- Y3Si2 [P4/mbm], neutral V(Y) (6-fold site), supercell size: 30 atoms: HISS density of states within about 0.4 eV of the Fermi level 0.432 states/eV per atom
- ordered Ti5Ge1.5Si1.5 [P-62m], Al(Si), substituted fraction x = 1/6: hybrid DFT (HSE06) density of states within about 0.4 eV of the Fermi level 0.423 states/eV per atom
- TiRhCuAl [F-43m], neutral V(Ti), supercell size: 32 atoms: r2SCAN+D3(BJ) density of states within about 0.4 eV of the Fermi level 0.657 states/eV per atom
- TaRuCu2 [I4/mmm], Ni substituting for Ru, 1 in 9: HISS density of states within about 0.4 eV of the Fermi level 0.256 states/eV per atom
- L12-ordered Au3Cu, Na(Cu), substituted fraction x = 1/8: HSE12 density of states within about 0.4 eV of the Fermi level 0.224 states/eV per atom
- V4MoRh5 [P4/mmm]: r2SCAN-L density of states within about 0.4 eV of the Fermi level 1.025 states/eV per atom
- Ca2Ru2O7 [I41/amd], P substituting for O (next to 2 Ru), 1 in 28: MS1 density of states within about 0.4 eV of the Fermi level 0.586 states/eV per atom
- A15 V3Pd, Zn(V), 16.7% Zn doping: r2SCAN+rVV10 density of states within about 0.4 eV of the Fermi level 0.980 states/eV per atom